N12 predicts that the (11-20) surface of SrZnOTe (P63mc) (6.2 Å film) has an electron affinity (EA) of 2.16 eV.
HSEsol predicts that a neutral Te-on-S antisite in a sheet of Hf3S3Se2Te (36-atom cell) (remark: doubtful) has an electron affinity (EA) of 4.89 eV.
HLE17 predicts that the (0 0 1) facet of calcium tin fluoride (CaSnF6) (Fm-3m, cubic) (12.7 Å thick film) has an electron affinity (EA) of 5.56 eV.
r2SCAN meta-GGA predicts that the (0 1 0) facet of MgLiCl2Br (P2_1/m, monoclinic) (9.4 Å thick film) has an electron affinity (EA) of 1.90 eV.
WC predicts that a slab cut parallel to the (110) plane of zirconium oxide (around 7 angstroms thick, outermost zirconium swapped out for hafnium) has an electron affinity (EA) of 2.77 eV.
r2SCAN meta-GGA gives the (0 1 0) facet of magnesium cadmium sulfide (MgCdS2) (Pna2_1, orthorhombic) (12.2 Å thick film) an electron affinity (EA) of 3.62 eV.
r2SCAN meta-GGA gives the (10-10) facet of cesium vanadium iodide (CsVI3) (P6_3/mmc, hexagonal) (20.7 Å thick film) (remark: not the ground state) an electron affinity (EA) of 2.26 eV.
SG4 gives the (010) surface of CaPb4S5 (Immm) (8.8 Å film) an electron affinity (EA) of 3.15 eV.